We ran a mean-field microkinetic model on r2SCAN+rVV10//rev-vdW-DF2 (worse than guessing on published processes) on Mo₃Si thermal ALD (substrate: Si-terminated Mo₃Si(110), first pulse: Mo(N(CH₃)₂)4, second pulse: Si₃H₈) (doses: 10 Pa for 2 s then 100 Pa for 10 s, with 5 s purges) (remark: this model missed its lab check; growth from the precursor alone may be false; the model has no sink for the precursor's carbon, so any that stays limits growth; saturation is unsure, as dense layers rebuild the surface; no growth of Mo3Si, with solid C favoured; that may be false, as this functional puts deposition too far uphill; not yet steady) and found that its net Mo deposition per ALD cycle at 100 °C is 0.065 atoms/nm² and its net Si deposition per ALD cycle at 100 °C is 0.13 atoms/nm².

When thermally activated (plasma-free) ALD of MoSi₂ on tetragonal MoSi₂(112) with Si termination, half-cycles in the order MoOCl₄, SiH₃Cl (doses: 10 Pa for 2 s then 100 Pa for 10 s, with 5 s purges) is calculated with a mean-field microkinetic model on RPBE//rev-vdW-DF2 (worse than guessing on published processes) (remark: this model missed its lab check; some by-products' volatility is assumed; saturation is unsure, as dense layers rebuild the surface; no growth of MoSi2, with solid SiO2 favoured; that may be false, as this functional puts deposition too far uphill), the net Mo deposition per ALD cycle at 100 °C is -0.0096 atoms/nm² and the net Si deposition per ALD cycle at 100 °C is -0.019 atoms/nm².

When Mo growth on Mo(110) by thermal ALD, half-cycle A: MoO₂F₂, half-cycle B: Al(CH₃)₃ (doses: 10 Pa for 2 s then 100 Pa for 10 s, with 5 s purges) is calculated with a mean-field microkinetic model on r2SCAN+rVV10//rev-vdW-DF2 (worse than guessing on published processes) (remark: this model missed its lab check; saturation is unsure, as dense layers rebuild the surface; no growth of Mo, with solid C favoured; that may be false, as this functional puts deposition too far uphill), the net Mo deposition per ALD cycle at 100 °C is 0.00 atoms/nm², the net Mo deposition per ALD cycle at 200 °C is 0.00 atoms/nm² and the net Mo deposition per ALD cycle at 300 °C is 0.00 atoms/nm².